Calculations on ordered Mg0.5Zn0.5Cl2 (P-4m2) (ε_[110] = +1%, uniaxial) with r2SCAN+D3(BJ) yield a V/N of 25 Å³ per atom.